DFT results

1. bare W(110), surface W atom (bonded to 10 W, and to Cl of the adsorbate; 0.1 Å above the adsorbate-free surface's top heavy atom; one of 4 alike) beside intact adsorbed TaCl5, coverage 0.88 per nm²: RPBE ΔSCF on r²SCAN+rVV10 geometries (remark: its lab check passed, but had no case like this; partly dissociated, with a bond stretched by over 18%; at best metastable, as a reacted form is lower) W 4f7/2 core-level binding energy (CLBE, Fermi-level reference, aligned to one measured peak) 31.29 eV, W 4f7/2 relative binding energy (substrate line set to zero) -0.11 eV